rVV10+SOC run on MnB2 (P6/mmm), +1.2% uniaxial strain along [0001] finished: average DOS within approximately ±0.4 eV of the Fermi level = 0.285 states/eV per atom, highest spin magnetic moment among all atomic sites = 2.142 μ_B, largest absolute orbital contribution to an atom's magnetic moment = 0.007 μ_B; vs observed: unstrained MnB2 (P6/mmm): ordered moment = 2.6 μB (for Mn, 77 K)